Formula  Space group  Case  Functional  Average DOS within approximately ±0.4 eV of the Fermi level [states/eV per atom]
Ca2Ag3Ga4Al  P-4m2  neutral O interstitial, 30-atom cell  hybrid DFT (HSE06)  0.350